First-principles data

crystal & symmetry & theory & ρλ figure of merit along the worst transport axis [×10⁻¹⁶ Ω m²] \\
\hline
tantalum hemicarbide & Pnnm & DFT (r2SCAN) & 26.5 \\